Simulation summary

r2SCAN+rVV10 gives SnCdAg2S4 (#121) a vibrational free energy (50 K) of 30 meV/atom, a vibrational free energy (100 K) of 23 meV/atom, a vibrational free energy (200 K) of -2 meV/atom, a vibrational free energy (298 K) of -37 meV/atom, a vibrational free energy (600 K) of -187 meV/atom and a vibrational free energy (1000 K) of -446 meV/atom. r2SCAN meta-GGA predicts that MgCu2SiSe2S2 (#42) has an electron Frohlich coupling of 0.346, an electron polaron binding of 14 meV, an electron polaron mass of 0.25 m_e, a hole Frohlich coupling of 0.682, a hole polaron binding of 28 meV and a hole polaron mass of 0.99 m_e. HSE06 + spin-orbit coupling gives electrons in the conduction band of Nb2SrO6 (#12) a Seebeck coefficient at 600 K (doping 1e+18 per cm³) of -656 μV/K, a Seebeck coefficient at 600 K (doping 1e+19 per cm³) of -459 μV/K, a Seebeck coefficient at 600 K (doping 1e+20 per cm³) of -266 μV/K and a Seebeck coefficient at 600 K (doping 1e+21 per cm³) of -113 μV/K. r2SCAN + spin-orbit coupling predicts that electrons in the conduction band of orthorhombic KClO4 has a Seebeck coefficient at 300 K (doping 1e+18 per cm³) of -428 μV/K, a Seebeck coefficient at 300 K (doping 1e+19 per cm³) of -236 μV/K and a Seebeck coefficient at 300 K (doping 1e+20 per cm³) of -81 μV/K. r2SCAN meta-GGA gives CoMoB (#62) a mean on site force constant (Mo) of 285 N/m, a mean on site force constant (Co) of 258 N/m and a mean on site force constant (B) of 182 N/m. r2SCAN+rVV10 and r2SCAN gives WCs2S4 (#62) an electron Frohlich coupling of 3.81, an electron polaron binding of 63 meV, an electron polaron mass of 3.3 m_e, a hole Frohlich coupling of 4.84, a hole polaron binding of 81 meV and a mean longitudinal polar phonon of 16 meV. r2SCAN and HSE06 predicts that Nb2Gd4Na2K2O13 (#15) has a static dielectric constant of 13. r2SCAN+U gives FrUP2O8 (#164) (remark: has imaginary modes) a most imaginary phonon frequency of -63 cm-1 and a highest phonon frequency of 1265 cm-1. r2SCAN meta-GGA predicts that Cd2BeO3 (Cmc21) has a rms displacement along one axis at 298 K (Cd) of 0.097 Å, a rms displacement along one axis at 298 K (Be) of 0.082 Å and a rms displacement along one axis at 298 K (O) of 0.092 Å. HSE06 + spin-orbit coupling gives electrons in the conduction band of HgCuAgGeS4 (#82) a Seebeck coefficient at 300 K (doping 1e+18 per cm³) of -249 μV/K, a Seebeck coefficient at 300 K (doping 1e+19 per cm³) of -93 μV/K and a Seebeck coefficient at 300 K (doping 1e+20 per cm³) of -27 μV/K. r2SCAN and r2SCAN+rVV10 gives La3NSe3 (#62) a highest polar longitudinal frequency of 497 cm-1. r2SCAN meta-GGA predicts that α-P3N5 (#15) (remark: without LO-TO splitting) has a highest zone-center phonon of 1406 cm-1. r2SCAN meta-GGA predicts that wurtzite ZnSe (#186) has a mean phonon frequency (Zn) of 146 cm-1 and a mean phonon frequency (Se) of 161 cm-1. r2SCAN+U predicts that TaFeCa2O6 (#14) has a rms displacement along one axis at 298 K (Ca) of 0.082 Å, a rms displacement along one axis at 298 K (Fe) of 0.063 Å, a rms displacement along one axis at 298 K (Ta) of 0.054 Å and a rms displacement along one axis at 298 K (O) of 0.079 Å. r2SCAN+U+rVV10 gives MoBr3 (#193) (T = 600 K) a median speed (heat carriers along the worst direction) of 0.92 km/s and a median lifetime (heat carriers along the worst direction) of 5.1 ps. r2SCAN meta-GGA gives La3SbO3 (#12) (T = 300 K) a median speed (heat carriers along the best direction) of 1.7 km/s and a median lifetime (heat carriers along the best direction) of 9.1 ps.